- attack of HCl(aq) that breaks the Si–N bond of Si(OH)3-NH2 (a cluster representing silicon nitride), explicit solvation by 3 extra waters, 1 molar etchant in preassociated form, associative channel: LC-ωPBE-D3(BJ)/SMD//B3LYP-D4 (remark: this method missed its lab check; ωB97M-V's Si-N barriers are far below those from measured etch rates) free energy of activation ΔG_act (25 °C, max. rise from reactants or any prior minimum) 47.3 kJ/mol, log10(k_Eyring/s⁻¹) per bond at 25 °C with 1 mol/L pre-associated etchant 4.5
- β-Ga2O3 [C2/m], vacancy on Ga's site, tetrahedral Ga site, charge -3, no free-carrier scattering, 1e20 defects/cm³, 300 K, relaxation-time approximation: r²SCAN + T-matrix and Boltzmann transport (remark: this method missed its lab check on dopants that give free carriers; the defect's scattering is probably a little low; the change in the bonds probably reaches beyond the atoms calculated; a lower structure may have been missed; this charge state may not be the stable one) phonon frequency at 50% thermal conductivity accumulation 1.9 THz, phonon mean-free-path threshold below which 50% of heat conduction occurs 79 nm
- amorphous In-Zn-O with In:Zn = 2:1, In atom (bonded to 5 O; 3.86 Å from the defect) at interstitial H (charge +1; as a hydroxyl; nearest metals In at 2.6 Å, Zn at 2.6 Å, In at 2.7 Å, In at 3.1 Å and In at 3.2 Å): r²SCAN (remark: not checked against measurements; a learned potential made the glass; includes a lasting rearrangement of the glass; without the cell's charged background, about 0.2 eV higher per unit of positive charge; with the core hole its sign may differ) initial-state In 1s core-level binding energy shift relative to the In average in the defect-free film 0.41 eV, In 1s binding energy shift in the initial-state approximation, relative to the same atom without the defect 0.17 eV
- a-InGaZnO (In:Ga:Zn = 2:1:1), defect-free, melt-quenched sample 6: r²SCAN ΔSCF (remark: such values missed their lab check; a learned potential made the glass) Δ(ΔBE) vs. crystalline In2O3 (mean O 1s BE minus mean In 3d BE) 0.09 eV, average O 1s − Ga 2p core-level binding energy difference minus that of crystalline β-Ga2O3 -0.34 eV, Δ(ΔBE) vs. crystalline ZnO (mean O 1s BE minus mean Zn 2p BE) -0.50 eV
- InGaZnO4 [No. 10], S replacing O, Ga and Zn in ordered rows, 0 charge state, oxygen site bonded to 1 Ga at 1.94 Å and 3 In at 2.21–2.23 Å: r²SCAN (remark: such values missed their lab check) initial-state O 1s core-level binding energy shift relative to the pristine crystal, averaged over 2 atoms at 3.0 Å from the defect center (lower value of 2 inequivalent site types at that distance) -0.04 eV, O 1s BE(defective) − BE(pristine), initial state only, 3-atom mean for the higher-valued of 2 kinds of site at 3.0 Å from the defect centre 0.04 eV, initial-state O 1s BE shift vs. pristine bulk (one atom, 3.1 Å from defect center) -0.01 eV, initial-state EB(defective) − EB(pristine) for O 1s, averaged over 5 atoms 3.3 Å from the defect center -0.06 eV, initial-state O 1s BE shift vs. pristine bulk (one atom, 4.2 Å from defect center) 0.23 eV, initial-state O 1s BE shift vs. pristine bulk (one atom, 4.6 Å from defect center) 0.14 eV
- clean Si(001)-(2×1) apart from the reaction site, reaction SbH* → Sb* + H* (decomposition of an adsorbed fragment; the group's H moves to a surface Si atom that is two bonds from its site) bridging the two atoms of one dimer (Si and Si), surface cell area 2.36 nm²: r²SCAN+rVV10 (remark: this method missed its lab check on barriers) activation energy Ea 0.39 eV, reverse barrier 0.85 eV
- clean Si0.25Ge0.75(001)-2×1, band of the rock of SiH3 bonded to Si (2 modes per cell) at the reacting site after the step Si2H6(g) → Si2H5* + H* (at the two atoms of one dimer (bare Si and bare Si)), 2.5 nm² supercell: r²SCAN+rVV10 (remark: the product may have lower forms) minimum harmonic wavenumber among the band's modes 487 cm^-1, harmonic vibrational frequency of the band's highest mode 513 cm^-1
- pair of neutral Co and W atoms in vacuum, lowest state found, E_int/Vnn, with Vnn the nuclear repulsion energy: scalar-relativistic r²SCAN (remark: not checked against measurements) Coulomb screening function at an internuclear distance of 0.7 Å 0.0170, Coulomb screening function at an internuclear distance of 0.8 Å 0.0107, Coulomb screening function at an internuclear distance of 0.9 Å 0.00690